DFT results

| compound | space group | case | method | remark | work function φ [eV] |
|---|---|---|---|---|---|
| Ag<sub>2</sub>Cu<sub>7</sub> | Immm | (0 0 1) surface plane, 12.5 Å film | GGA-PBEsol | - | 4.3 |
| IrCoGe<sub>2</sub> | Fm-3m | (1 1 0) surface plane, 8.5 Å film | SCAN+rVV10 | - | 4.9 |
| InAlBP<sub>3</sub> | Imm2 | (0 1 0) surface plane, 7.4 Å film | GGA-PBEsol | - | 4.8 |
| Al12Si | Im-3 | (001) surface, 7.6 Å film | HISS | - | 4.2 |
| AgCu<sub>3</sub> | P4/mmm | (1 1 0) surface plane, 7.6 Å film | GGA-PBEsol | - | 4.5 |
| Ni<sub>6</sub>GaAl<sub>5</sub> | Cmmm | (0 1 0) surface plane, 18.3 Å film | LDA | - | 4.8 |
| IrPt | - | (001) film, about 8 Å thick, with Ni for the outermost Ir | HISS | - | 5.2 |
| YScPd<sub>4</sub>Sn<sub>2</sub> | R-3m | (11-20) surface plane, 6.9 Å film | r2SCAN+SOC | - | 3.8 |
| Mn<sub>3</sub>Ni | P6<sub>3</sub>/mmc | (10-10) surface plane, 4.3 Å film | vdW-DF2 | - | 5.2 |
| FeCo<sub>5</sub> | P-3m1 | (10-10) surface plane, 10.2 Å film | HSE06 | doubtful: the cells may differ in a second way, such as a distortion that only some of them made, so their differences needn't come from the stated change | 4.5 |
| TaWS<sub>3</sub>Se | Cm | atomically thin sheet, 1 layer | HSEsol | doubtful | 6.1 |
| Ti<sub>2</sub>ZrMoTe<sub>8</sub> | P2/m | atomically thin sheet, 1 layer | r²SCAN | not the ground state | 5.0 |
| LaYAgZn | F-43m | (1 1 0) surface plane, 10.3 Å film | r2SCAN+SOC | - | 3.1 |
| Ca<sub>2</sub>Pd<sub>6</sub>As<sub>3</sub> | P-62m | (10-10) surface plane, 6.3 Å film | rev-vdW-DF2 | - | 3.8 |
| Pt4PdZn5 | P4/mmm | (110) surface, 6.0 Å film | GGA-PBEsol | - | 4.8 |
| Pt<sub>4</sub>In | Imma | (0 0 1) surface plane, 20.8 Å film | HSE06 | - | 4.6 |
| RuCo<sub>2</sub>Al<sub>3</sub> | P4/mmm | (1 1 0) surface plane, 4.1 Å film | GGA-PBEsol | - | 4.8 |
| Sr3MgIn2 | - | (110) film, about 9 Å thick | WC | - | 2.3 |
| Ni4AgS8 | F-43m | (001) surface, 14.4 Å film | MS-B86bl | - | 5.5 |
| In<sub>4</sub>GaTe<sub>3</sub>Se<sub>2</sub> | R3m | (0 1 0) surface plane, 4.2 Å film | GGA-PBEsol | - | 4.7 |
| MnCo<sub>5</sub> | P4/mmm | (1 0 1) surface plane, 11.9 Å film | GGA-PBEsol | doubtful | 4.6 |
| ZrGe3 | - | (001) film, about 10 Å thick, with Y for the outermost Zr | r²SCAN | - | 4.0 |
| LaAu<sub>2</sub>In | P6<sub>3</sub>/mmc | (10-10) surface plane, 12.5 Å film | HSE06 | - | 3.4 |
| SrCo<sub>2</sub>Ga<sub>2</sub> | I4/mmm | (1 0 0) surface plane, 8.3 Å film | HISS | - | 3.7 |
| Hg<sub>2</sub>NbF<sub>6</sub> | P-31m | (10-10) surface plane, 13.0 Å film | HSE06 | - | 6.3 |
| HfNbS<sub>2</sub>Te<sub>2</sub> | P2/m | atomically thin sheet, 2 layers | r²SCAN | - | 4.8 |
| (100)-oriented YMn₂GeSi surface | No. 107 | film thickness 7.7 Å | r²SCAN | - | 4.2 |
| Pd<sub>2</sub>AgCuIn | R3m | (11-20) surface plane, 4.3 Å film | r²SCAN | - | 4.4 |
| La<sub>2</sub>Cu<sub>2</sub>Ga | P4/mbm | (1 0 1) surface plane, 5.2 Å film | r²SCAN | - | 2.5 |
| (100)-oriented FeIrPt₆ surface | No. 139 | film thickness 9.6 Å | HSE06 | doubtful | 5.4 |
| Hf<sub>3</sub>Ti<sub>2</sub>In<sub>3</sub> | P6<sub>3</sub>/mcm | (10-10) surface plane, 14.2 Å film | HSE12s | - | 4.6 |
| PtPd<sub>6</sub>Ag<sub>2</sub> | C2/m | (1 0 0) surface plane, 16.6 Å film | r²SCAN | - | 4.7 |